Ru2NiGeSi2 (P4/mmm), (110) surface, 8.4 Å film / vdW-DF2 / work function 4.8 eV
AgRhF4 (P21/c), neutral rhodium-site vacancy (V_{Rh}), 24-atom supercell, elemental reference states / r2SCAN+D3(BJ)-ATM / defect formation energy 3.5 eV
yttrium platinum borocarbide (YPt2B2C) (I4/mmm), neutral native carbon interstitial (C_{i}), 30-atom supercell, elemental reference states / DFT (LDA) (remark: doubtful: it includes the strain energy of another functional's geometry) / defect formation energy 3.0 eV
Ti5Co7 (P-3m1) / DFT-PBEsol / net moment 0.1 μB/atom
HfNbSn2S8, neutral Hf-on-Sn antisite (site 1 of 2) in a sheet, 36-atom cell, from the pure elements / DFT-r2SCAN / defect formation energy -3.7 eV
Al3BN2P2 (P-4m2), neutral boron-site vacancy (V_{B}), 64-atom supercell, elemental reference states / DFT-PBEsol / defect formation energy 1.9 eV
V3Pd5 (Cmmm), niobium dopant on a vanadium site (Nb_{V}) (next to 8 Pd and 4 V), substituted fraction x = 1/12 / DFT-PBEsol / substitution energy -0.1 eV
BaYPt2P2 (P-3m1), (11-20) surface plane, film thickness 10.3 Å / DFT-r2SCAN / work function 3.5 eV
Ba2PtCuZn6 (R-3m) / DFT-r2SCAN / density of states within about 0.4 eV of the Fermi level 0.482 states/eV per atom
Na2CaSnBr6 (R3), neutral interstitial hydrogen (H_{i}), 30-atom simulation cell / DFT-r2SCAN / net spin moment of the cell 1 μB / largest spin moment on one atom 0.277 μB
Ge5Si11 (P3m1), As substituting for Ge (site 3 of 5), 1 in 20 / DFT-PBEsol / theoretical gap between filled and empty levels 0.000 eV
CaScCuSe3 (Cmcm), cadmium dopant on a copper site (Cd_{Cu}), substituted fraction x = 1/6 / DFT-HSE06 / theoretical widest gap near the Fermi level 1.537 eV / theoretical gap between filled and empty levels 0.000 eV
LaPd6Si4 (P-6m2), bismuth dopant on a silicon site (Bi_{Si}) (9-fold site), substituted fraction x = 1/12 / TM / density of states within about 0.4 eV of the Fermi level 0.468 states/eV per atom
aluminum (Al) (P4132), (001) surface plane, film thickness 5.2 Å / DFT-HSE06 / work function 4.3 eV; vs measured: Al (fcc, Fm-3m): work function = 4.41 eV ((001) face)
Fe5Al3 (Im-3m), lead dopant on an aluminum site (Pb_{Al}), substituted fraction x = 1/12 / DFT-PBEsol / density of states within about 0.4 eV of the Fermi level 1.029 states/eV per atom / spin polarisation near the Fermi level -25.51 % / net spin moment of the cell 16.96 μB / largest spin moment on one atom 2.261 μB
MgZr3N4 (I4/mmm), phosphorus dopant on a nitrogen site (P_{N}) (next to 2 Mg and 4 Zr), substituted fraction x = 1/20 / DFT-HSE06 / substitution energy 3.1 eV
Cs2MoOCl5 (I4mm) / r2SCAN+D3(BJ) (remark: doubtful: it includes the strain energy of another functional's geometry) / energy of formation -1.9 eV/atom
Zr2S3OI4 (P1) / DFT (LDA) / theoretical band gap 1.5 eV
Ti2VSe6 (C2/m) / r2SCAN+D3(BJ)-ATM / energy of formation -1.1 eV/atom
Mg3AuAg2 (P4/mmm), (110) surface, 9.3 Å film / DFT-PBEsol / work function 4.0 eV
PtAu3 (Pmmm), (110) surface plane, film thickness 11.6 Å / EAM (force field) / surface energy 0.6 J/m2
ordered Ba0.5Ca0.5ZnSn (P-3m1), (11-20) surface plane, film thickness 4.7 Å / DFT-HSE06 (remark: doubtful: it includes the strain energy of another functional's geometry) / surface energy 0.7 J/m2
Ag6ZnGa5 (C2/m), (010) surface, 4.4 Å film / DFT-PBEsol (remark: doubtful) / density of states within about 0.2 eV of the Fermi level 0.616 states/eV per atom
Cu14ZnGe (Amm2) / DFT-r2SCAN / density of states within about 0.4 eV of the Fermi level 0.296 states/eV per atom
L12 UPb3, neutral lead antisite on the uranium site (Pb_{U}), 32-atom simulation cell / DFT-PBEsol (remark: not the ground state) / density of states within about 0.4 eV of the Fermi level 1.863 states/eV per atom / spin polarisation near the Fermi level 61.96 % / net spin moment of the cell 17.87 μB / largest spin moment on one atom 2.408 μB
Lu2Au2In (P4/mbm) / DFT-r2SCAN / lattice constant a 7.795 Å / lattice constant c 3.637 Å
PtGaSi, (101)-cut slab, approximately 10 Å thick, indexed in the ordered unit cell, with Al on the outermost Ga sites / MS-PBEl / work function 4.6 eV
ordered Sr0.5Ca0.5AuGa (P-3m1), (11-20) surface plane, film thickness 6.8 Å / DFT-PBEsol / work function 3.5 eV
ordered Ge0.75Si0.25 (R-3), neutral silicon-site vacancy (V_{Si}), 64-atom simulation cell / DFT-HSE06 / density of states within about 0.4 eV of the Fermi level 0.111 states/eV per atom
CaMg4Pd2 (P42/mnm), (001) surface plane, film thickness 6.6 Å / r2SCAN+rVV10 (remark: doubtful) / density of states within about 0.2 eV of the Fermi level 0.506 states/eV per atom
MgZn2Te3 (I-4m2), (100) surface, 4.4 Å film / HISS / electron affinity 2.8 eV
NaIn2GaF6 (Fm-3m), lead dopant on a gallium site (Pb_{Ga}), substituted fraction x = 1/4 / r2SCAN+rVV10 / net spin moment of the cell 1 μB / largest spin moment on one atom 0.089 μB